First-principles data

Cu<sub>2</sub>GeS<sub>3</sub> (space group Imm2) / DFT-r2SCAN / DOS at the Fermi level: 0.036 per eV per atom
KBaBiPoO<sub>6</sub> (space group P2<sub>1</sub>/m) / DFT-r2SCAN / DOS at the Fermi level: 0.10 per eV per atom
Ba<sub>3</sub>Pd<sub>2</sub>P<sub>3</sub> (space group Cmcm) / r2SCAN+rVV10 / DOS at the Fermi level: 0.27 per eV per atom
MgNbRu<sub>2</sub> (space group Fm-3m) / DFT-r2SCAN / DOS at the Fermi level: 0.68 per eV per atom
La<sub>2</sub>NiPN (space group P2<sub>1</sub>/m) / DFT-r2SCAN / DOS at the Fermi level: 0.26 per eV per atom
YNiP (space group P6<sub>3</sub>/mmc) / DFT-r2SCAN / DOS at the Fermi level: 0.53 per eV per atom
Ca3LaNi2 (space group C2/m) / r2SCAN+rVV10 / DOS at the Fermi level: 0.82 per eV per atom
Sc<sub>3</sub>FeRu<sub>4</sub> (space group P4/mmm) / DFT-r2SCAN / DOS at the Fermi level: 0.73 per eV per atom